Q: What does SevenNet-l3i5 (machine-learned potential) give for orthorhombic CaGeO3 perovskite (+1% uniaxial strain along [001])?
A: The E(ε) − E(0) is 0.761 meV/atom and the uniaxial normal stress (compression negative) is 2.274 GPa.

Q: What does DFT (r2SCAN) give for InGaZnO4 in #160 (-2% uniaxial strain along [0001])?
A: The E(ε) − E(0) is 2.771 meV/atom and the uniaxial normal stress (compression negative) is -3.759 GPa.

Task: estimate the WC result for orthorhombic SrCuO2 (-3% biaxial strain in the (010) plane).
Answer: E(ε) − E(0) 14.88 meV/atom and average of the two in-plane principal stresses (tension taken as positive) -5.948 GPa

Q: What does PET-OMAD-S (machine-learned potential) give for Cd2Zn4S3Se3 in P3m1 (+1% biaxial strain in the (10-10) plane, other dimensions held)?
A: The E(ε) − E(0) is 2.034 meV/atom and the average of the two in-plane principal stresses (tension taken as positive) is 1.415 GPa.

Task: estimate the SCAN+rVV10 result for sphalerite-type CdSe (+1.2% biaxial strain in the (110) plane).
Answer: E(ε) − E(0) 1.667 meV/atom and average of the two in-plane principal stresses (tension taken as positive) 1.005 GPa

Task: estimate the DFT (PBEsol) result for ferroelectric LiTaO3 in #161 (-1.5% uniaxial strain along [0001]).
Answer: E(ε) − E(0) 1.656 meV/atom and uniaxial normal stress (compression negative) -3.344 GPa

Task: estimate the PET-OMAD-S (machine-learned potential) result for Sc4PdNi2Cu in R-3m (+1.5% shear strain between [0001] and [1-100]).
Answer: E(ε) − E(0) 0.442 meV/atom and shearing stress 0.587 GPa

Q: What does r²SCAN+SOC give for kesterite-type Cu2ZnSnS4 (+3.6% biaxial strain in the (001) plane)?
A: The E(ε) − E(0) is 12.87 meV/atom and the average of the two in-plane principal stresses (tension taken as positive) is 2.807 GPa.

Q: What does DFT (PBEsol) give for InGa4As2Sb3 in #44 (+2% biaxial strain in the (001) plane)?
A: The E(ε) − E(0) is 5.496 meV/atom and the average of the two in-plane principal stresses (tension taken as positive) is 1.564 GPa.

Q: What does DFT (r2SCAN) give for NaAlAsH in P63mc (+2% uniaxial strain along [11-20])?
A: The E(ε) − E(0) is 2.121 meV/atom and the uniaxial normal stress (compression negative) is 1.814 GPa.

Q: What does vdW-DF-cx give for Mg7S2Se3Te2 in #160 (+2% biaxial strain in the (0001) plane)?
A: The E(ε) − E(0) is 5.176 meV/atom and the average of the two in-plane principal stresses (tension taken as positive) is 1.518 GPa.

Q: What does EAM (force field) give for Pd3Ag in Pm-3m (-2.25% biaxial strain in the (001) plane)?
A: The E(ε) − E(0) is 6.889 meV/atom and the average of the two in-plane principal stresses (tension taken as positive) is -3.432 GPa.